Calculated properties

| crystal | space group | case | theory | remark | result |
|---|---|---|---|---|---|
| bare h-La2O3(0001) | - | F atom (bonded to Mo, and to 2 La of the surface; one of 2 alike) of intact adsorbed MoF6, coverage = 0.83/nm2 | r2SCAN ΔSCF on r2SCAN+rVV10 geometries | its lab check passed, but had no case like this; partly dissociated, with a bond stretched by over 18%; at best metastable, as a reacted form is lower; a bond of the surface opens; a little less sure, as it converged slowly | core-level F 1s binding energy (from the vacuum level of the adsorbate-free surface, calibrated to one measured line) 689.11 eV |
| polar orthorhombic Hf0.5Zr0.5O2 (space group Pca2_1) with 9.38% of the cations replaced by La and 9.38% by V | - | mechanically free, single Hf13Zr13La3V3O64 SQS, monodomain, long axis as 1, polarization as 3, sign of P taken from the fluorite reference | LDA | not checked against measurements; uncertain, as one strain is very soft | piezoelectric constant d31 -15.3 pm/V; piezoelectric constant d32 -5.6 pm/V; piezoelectric constant d15 -8.8 pm/V; piezoelectric constant d24 17.2 pm/V |
| Al(CH3)2Cl2* dissociation to Al(CH3)Cl2* + CH3* on NiAl(100)-Al | - | - | rev-vdW-DF2 | this method missed its lab check; the barrier may be too low, as DFT didn't follow the whole path | activation barrier from the adsorbed reactant 0.09 eV |
| α-Al2O3 | R-3c | Ga on Al's site next to Mg on Al's site, charge 0, spin 1/2, about C1 symmetry, nucleus: O with 3 Al at 1.87 to 2.01 Å and 1 Ga at 1.89 Å, 2.85 Å from the atom with the most spin | r2SCAN on HSE06 geometries | - | quadrupole coupling eQVzz/h of ¹⁷O -2.93 MHz; net spin on the atom (in its Voronoi cell) 0.026 electrons |
| amorphous ZnSnO3 network | - | reaction Sn-O + H2 → Sn-H + H-O of one molecule with one Sn-O bond, at one 1.96 Å bond picked for a low product, with the attacked Sn bonded to 5 O, and the leaving O to 1 Sn and 2 Zn at angles of 110° and 112° to the bond, with the molecule beside it, before it reacts | r2SCAN+rVV10 | a learned potential made the glass | Bader charge of the attacked Sn 2.45 e; Bader charge of the leaving O -1.24 e; Bader charge of the molecule's attacking H 0.03 e; Bader charge of the transferred H -0.05 e |
| initially bare Ag(100), after adsorbing 12.0 F per nm² | - | 1.33 nm² cell | RPBE//r2SCAN+rVV10 | a rebuilt layer, which a real surface needn't reach; r2SCAN+rVV10 missed its lab check on level shifts | work function 5.58 eV; change in work function from the unmodified surface 1.54 eV |
| substrate-free HfO2 film with a thickness of 6 cation layers, cut parallel to the (111) plane of the polar Pca21 crystal | - | polar axis c, 1 × (OH⁻ on +P face, H⁺ on −P face) per 45 Å² cell, 2 Gd on Hf sites and 1 O vacancy per cell, dopants in the central cation layers | r2SCAN+rVV10 | not checked against measurements; the doped film is only metastable | mean change on doping in the bond vectors of cation layer 1 (counted from the polarization's positive face) 0.03 Å; mean change on doping in the bond vectors of cation layer 2 (counted from the polarization's positive face) 0.13 Å; mean change on doping in the bond vectors of cation layer 3 (counted from the polarization's positive face) 0.62 Å; mean change on doping in the bond vectors of cation layer 4 (counted from the polarization's positive face) 0.67 Å; mean change on doping in the bond vectors of cation layer 5 (counted from the polarization's positive face) 0.27 Å; mean change on doping in the bond vectors of cation layer 6 (counted from the polarization's positive face) 0.08 Å |
| H2O2 cleavage of the In-N bond in In(OH)2(H2O)-NHIn(OH)2(H2O), a cluster model of InN, in aqueous solution, with the O-O bond of H2O2 left intact | - | with 3 extra explicit water molecules and 1 M etchant, route where the new group first attaches to the metal | PBE0-D3(BJ)/SMD//B3LYP-D4 | this method missed its lab check; includes the metal's uptake of water; the metal may hold too few waters; forms with a further bridge, which can be much lower, were left out | Gibbs energy of the first transition state relative to the separated reactants (In-O forms and H transfer, 25 °C) -6.5 kJ/mol; Gibbs energy of the second transition state relative to the separated reactants (In-N breaks, 25 °C) 28.9 kJ/mol; Gibbs energy of the product complex relative to the separated reactants (25 °C) -34.3 kJ/mol |
| IrSi | Pnma | MnP-type structure, axes b < a < c, in shear on (001) along [010], other stresses relaxed | r2SCAN | - | lowest phonon frequency (over a small supercell's wavevectors without the translations, negative if imaginary, at 12.2% shear strain) 1.81 THz |
| MeCp-precovered Rh(111) (1.9 ligands/nm²) with adsorbed NH2 | - | cell cross-section 1.57 nm^2 | r2SCAN+rVV10//rev-vdW-DF2 | the same calculation in rev-vdW-DF2 missed its lab check on clean surfaces; the slab's lower magnetic state isn't used; the clean surface's cell may differ in width | change in adsorption energy from the clean surface (positive if weaker) 0.20 eV |
| gas-phase reaction of Pt(CH3)2(COD) and SiH2I2 yielding Pt(CH3)(COD)I and SiH2ICH3 | - | cod: 1,5-cyclooctadiene | transition-state theory with Eckart tunneling on ωB97M-V//ωB97X-D3(BJ) | not checked against measurements; part of the path wasn't followed, so the barrier may be higher | log10 of the reaction probability per collision (100 °C, high-pressure limit) -19.2; log10 of the reaction probability per collision (200 °C, high-pressure limit) -16.6; log10 of the reaction probability per collision (300 °C, high-pressure limit) -14.9; log10 of the reaction probability per collision (400 °C, high-pressure limit) -13.7 |
| gaseous 4-ClC6H4NH2 | - | name: 4-chloroaniline | binary-encounter-Bethe (BEB) theory on G0W0 levels//ωB97X-D3(BJ) | not checked against measurements | total electron-impact ionization cross section at 50 eV 18.8 Å²; total electron-impact ionization cross section at 70 eV 19.8 Å²; total electron-impact ionization cross section at 100 eV 19.1 Å²; total electron-impact ionization cross section at 200 eV 15.1 Å²; total electron-impact ionization cross section at 500 eV 8.77 Å²; total electron-impact ionization cross section at 1000 eV 5.30 Å² |